Computed values

Calculations on ordered KCl0.5Br0.5 (R-3m) with BEEF-vdW yield a mean atomic volume of 36.0 A^3/atom. With HSE06 hybrid DFT, we obtain for SrAg2Y (Fm-3m) a C44 of 19.11 GPa, a Poisson's ratio (Voigt–Reuss–Hill average) of 0.307, an isotropic aggregate VP of 3.403 km s⁻¹, a S-wave velocity of the polycrystalline material of 1.796 km s⁻¹ and a Debye temperature ΘD from the average sound velocity of 199.6 K. Calculations on MgAg3 (Pmmm) with r2SCAN meta-GGA yield a ΔHf of -0.10 eV per atom. Calculations on CaAg3Ga2 (Cmmm) (+2% biaxial strain in the (001) plane) with DFT (PBEsol) (remark: without LO-TO splitting) yield a highest Γ-point phonon frequency of 213 cm-1. Calculations on Zr2VMo (R-3m) with DFT (PBEsol) yield a magnetic moment per atom of 0.00 Bohr magnetons per atom. With DFT (PBEsol), we obtain for MgCuO2 (Cmme) (-3% uniaxial strain along [010]) a near-Fermi-level density of states (DOS, window half-width ≈ 0.2 eV) of 0.243 states/eV per atom, an elastic strain energy of 6.827 meV atom⁻¹ and a uniaxial stress σ (positive in tension) of -7.973 GPa. With revTPSS, we obtain for PdNiF6 (R-3) a calculated E_gap of 1.20 eV. With r2SCAN meta-GGA, we obtain for YSc2InN4 (I4/mmm) (-1% uniaxial strain along [110]) a ⟨ε⊥⟩ of 0.220 %. With PBEsol+D3(BJ), we obtain for chalcopyrite-type ZnSiP2 (+1.5% biaxial strain in the (001) plane) a calculated minimum vertical band gap of 1.036 eV. In the lab, unstrained ZnSiP2 (chalcopyrite, I-42d) shows a smallest direct gap of 2.98 eV (A transition, pseudodirect material). With HSE06 hybrid DFT, we obtain for Ti2ZnGa5 (Cmmm) a near-Fermi-level density of states (DOS, window half-width ≈ 0.2 eV) of 0.397 states/eV per atom. Calculations on LN-type ZnTiO3 with r2SCAN meta-GGA yield a lowest q = 0 optical phonon frequency ν_opt (minus sign if imaginary) of 127.1 cm-1, a directionally averaged lattice thermal conductivity κL at 300 K of 5.411 W/(m K), a 300 K lattice thermal conductivity (LTC) transverse to the c axis of 5.224 W/(m K), a lattice thermal conductivity in the c direction at 300 K of 5.785 W/(m K) and a lattice thermal conductivity (κxx + κyy + κzz)/3 at 300 K with one isotope per element of 5.452 W/(m K). With r2SCAN+D3(BJ)-ATM, we obtain for SbPO5 (P4/nmm) (remark: doubtful: it includes the strain energy of another functional's geometry) a ΔHf of -1.91 eV per atom.